Compound, Symmetry, Case, Theory, E_vac − E_VBM [eV]
KTaO3, R-3, "(11-20) surface, 10.9 Å film", HSE06 hybrid DFT, 7.42